{"formula": "Sc₃Hf₃TiN₈", "sg": "R-3m", "xc": "r2SCAN", "ε_2 at 0.5 eV excluding the intraband (Drude) term": 0.99, "ε_2 at 0.75 eV excluding the intraband (Drude) term": 0.28, "ε_2 at 1 eV excluding the intraband (Drude) term": 0.18, "ε_2 at 1.25 eV excluding the intraband (Drude) term": 1.8, "ε_2 at 1.5 eV excluding the intraband (Drude) term": 0.89, "ε_2 at 2 eV excluding the intraband (Drude) term": 0.52}
{"formula": "Ba₃BiO", "sg": "Pm-3m", "xc": "r²SCAN+rVV10", "ε_2 at 0.5 eV excluding the intraband (Drude) term": 18, "ε_2 at 0.75 eV excluding the intraband (Drude) term": 14, "ε_2 at 1 eV excluding the intraband (Drude) term": 8.9, "ε_2 at 1.25 eV excluding the intraband (Drude) term": 3.8, "ε_2 at 1.5 eV excluding the intraband (Drude) term": 1.2, "ε_2 at 2 eV excluding the intraband (Drude) term": 1.2}
{"formula": "Co₂NiRh", "sg": "I4/mmm", "xc": "r2SCAN", "ε_2 at 0.5 eV excluding the intraband (Drude) term": 77, "ε_2 at 0.75 eV excluding the intraband (Drude) term": 56, "ε_2 at 1 eV excluding the intraband (Drude) term": 50, "ε_2 at 1.25 eV excluding the intraband (Drude) term": 37, "ε_2 at 1.5 eV excluding the intraband (Drude) term": 32, "ε_2 at 2 eV excluding the intraband (Drude) term": 24}
{"formula": "Sr₂PtAu₃Ge₄", "sg": "P-4m2", "xc": "r2SCAN", "ε_2 at 0.5 eV excluding the intraband (Drude) term": 56, "ε_2 at 0.75 eV excluding the intraband (Drude) term": 38, "ε_2 at 1 eV excluding the intraband (Drude) term": 30, "ε_2 at 1.25 eV excluding the intraband (Drude) term": 24, "ε_2 at 1.5 eV excluding the intraband (Drude) term": 14, "ε_2 at 2 eV excluding the intraband (Drude) term": 11}
{"formula": "Na2Pt3In", "sg": "R-3m", "xc": "r2SCAN", "ε_2 at 0.5 eV excluding the intraband (Drude) term": 34, "ε_2 at 0.75 eV excluding the intraband (Drude) term": 36, "ε_2 at 1 eV excluding the intraband (Drude) term": 24, "ε_2 at 1.25 eV excluding the intraband (Drude) term": 32, "ε_2 at 1.5 eV excluding the intraband (Drude) term": 31, "ε_2 at 2 eV excluding the intraband (Drude) term": 15}
{"formula": "Y2Rh2CuSi3", "sg": "Amm2", "xc": "r2SCAN", "ε_2 at 0.5 eV excluding the intraband (Drude) term": 41, "ε_2 at 0.75 eV excluding the intraband (Drude) term": 38, "ε_2 at 1 eV excluding the intraband (Drude) term": 25, "ε_2 at 1.25 eV excluding the intraband (Drude) term": 22, "ε_2 at 1.5 eV excluding the intraband (Drude) term": 20, "ε_2 at 2 eV excluding the intraband (Drude) term": 14}
{"formula": "Ag₅Zn₂Sn", "sg": "Immm", "xc": "r2SCAN", "ε_2 at 0.5 eV excluding the intraband (Drude) term": 96, "ε_2 at 0.75 eV excluding the intraband (Drude) term": 63, "ε_2 at 1 eV excluding the intraband (Drude) term": 35, "ε_2 at 1.25 eV excluding the intraband (Drude) term": 24, "ε_2 at 1.5 eV excluding the intraband (Drude) term": 24, "ε_2 at 2 eV excluding the intraband (Drude) term": 16}
{"formula": "Ca₂Cu₆P₅", "sg": "I4/mmm", "xc": "r2SCAN", "ε_2 at 0.5 eV excluding the intraband (Drude) term": 35, "ε_2 at 0.75 eV excluding the intraband (Drude) term": 10, "ε_2 at 1 eV excluding the intraband (Drude) term": 5.0, "ε_2 at 1.25 eV excluding the intraband (Drude) term": 7.6, "ε_2 at 1.5 eV excluding the intraband (Drude) term": 11, "ε_2 at 2 eV excluding the intraband (Drude) term": 11}
{"formula": "CaC", "sg": "C2/m", "xc": "r²SCAN+rVV10", "ε_2 at 0.5 eV excluding the intraband (Drude) term": 16, "ε_2 at 0.75 eV excluding the intraband (Drude) term": 18, "ε_2 at 1 eV excluding the intraband (Drude) term": 9.2, "ε_2 at 1.25 eV excluding the intraband (Drude) term": 4.1, "ε_2 at 1.5 eV excluding the intraband (Drude) term": 3.7, "ε_2 at 2 eV excluding the intraband (Drude) term": 3.7}
{"formula": "Sc₃RuAl₃Si₂", "sg": "P-62m", "xc": "r2SCAN", "ε_2 at 3 eV excluding the intraband (Drude) term": 19, "ε_2 at 5 eV excluding the intraband (Drude) term": 10}
{"formula": "Ca₂PdSi", "sg": "Amm2", "xc": "r2SCAN", "ε_2 at 3 eV excluding the intraband (Drude) term": 9.2, "ε_2 at 5 eV excluding the intraband (Drude) term": 5.2}
{"formula": "Ba4InI2Br", "sg": "P2/m", "xc": "r²SCAN+rVV10", "ε_2 at 3 eV excluding the intraband (Drude) term": 2.8, "ε_2 at 5 eV excluding the intraband (Drude) term": 2.2}
{"formula": "Ni2PdGa3", "sg": "P4/mmm", "xc": "r2SCAN", "ε_2 at 0.5 eV excluding the intraband (Drude) term": 36, "ε_2 at 0.75 eV excluding the intraband (Drude) term": 9.6, "ε_2 at 1 eV excluding the intraband (Drude) term": 3.8, "ε_2 at 1.25 eV excluding the intraband (Drude) term": 3.5, "ε_2 at 1.5 eV excluding the intraband (Drude) term": 5.1, "ε_2 at 2 eV excluding the intraband (Drude) term": 9.4}
{"formula": "YNb₂Ge₂", "sg": "I4/mmm", "xc": "r2SCAN", "ε_2 at 0.5 eV excluding the intraband (Drude) term": 20, "ε_2 at 0.75 eV excluding the intraband (Drude) term": 19, "ε_2 at 1 eV excluding the intraband (Drude) term": 17, "ε_2 at 1.25 eV excluding the intraband (Drude) term": 19, "ε_2 at 1.5 eV excluding the intraband (Drude) term": 22, "ε_2 at 2 eV excluding the intraband (Drude) term": 25}
{"formula": "Y₂Pt₄Zn₃", "sg": "Cmce", "xc": "r2SCAN", "ε_2 at 0.5 eV excluding the intraband (Drude) term": 95, "ε_2 at 0.75 eV excluding the intraband (Drude) term": 70, "ε_2 at 1 eV excluding the intraband (Drude) term": 45, "ε_2 at 1.25 eV excluding the intraband (Drude) term": 28, "ε_2 at 1.5 eV excluding the intraband (Drude) term": 24, "ε_2 at 2 eV excluding the intraband (Drude) term": 18}
{"formula": "Y₃Mg₃RhCu₂", "sg": "P-62m", "xc": "r2SCAN", "ε_2 at 3 eV excluding the intraband (Drude) term": 9.2, "ε_2 at 5 eV excluding the intraband (Drude) term": 3.9}
{"formula": "Sr₂Zn₃Ge", "sg": "Pmm2", "xc": "r2SCAN", "ε_2 at 3 eV excluding the intraband (Drude) term": 6.9, "ε_2 at 5 eV excluding the intraband (Drude) term": 4.7}
{"formula": "Y₈Sn₃BiTe₄", "sg": "R-3m", "xc": "r²SCAN+rVV10", "ε_2 at 3 eV excluding the intraband (Drude) term": 9.1, "ε_2 at 5 eV excluding the intraband (Drude) term": 8.5}
{"formula": "Ca₃Pd₄Sn₂", "sg": "C2/m", "xc": "r2SCAN", "ε_2 at 3 eV excluding the intraband (Drude) term": 6.9, "ε_2 at 5 eV excluding the intraband (Drude) term": 5.6}
{"formula": "HoFe2B2", "sg": "I4/mmm", "xc": "r2SCAN", "ε_2 at 0.5 eV excluding the intraband (Drude) term": 36, "ε_2 at 0.75 eV excluding the intraband (Drude) term": 30, "ε_2 at 1 eV excluding the intraband (Drude) term": 25, "ε_2 at 1.25 eV excluding the intraband (Drude) term": 27, "ε_2 at 1.5 eV excluding the intraband (Drude) term": 22, "ε_2 at 2 eV excluding the intraband (Drude) term": 19}
{"formula": "Zr₉Mo₄Ir", "sg": "P6₃/mmc", "xc": "r2SCAN", "ε_2 at 3 eV excluding the intraband (Drude) term": 19, "ε_2 at 5 eV excluding the intraband (Drude) term": 10}
{"formula": "Sc₃Ag₂Zn₇", "sg": "R-3m", "xc": "r2SCAN", "ε_2 at 3 eV excluding the intraband (Drude) term": 10, "ε_2 at 5 eV excluding the intraband (Drude) term": 8.9}
{"formula": "ordered Hf₀.₇₅Zr₀.₂₅As", "sg": "P3m1", "xc": "r2SCAN", "ε_2 at 0.5 eV excluding the intraband (Drude) term": 49, "ε_2 at 0.75 eV excluding the intraband (Drude) term": 40, "ε_2 at 1 eV excluding the intraband (Drude) term": 34, "ε_2 at 1.25 eV excluding the intraband (Drude) term": 32, "ε_2 at 1.5 eV excluding the intraband (Drude) term": 29, "ε_2 at 2 eV excluding the intraband (Drude) term": 17}
{"formula": "GaAl", "sg": "I41/amd", "xc": "r2SCAN", "ε_2 at 3 eV excluding the intraband (Drude) term": 4.9, "ε_2 at 5 eV excluding the intraband (Drude) term": 0.93}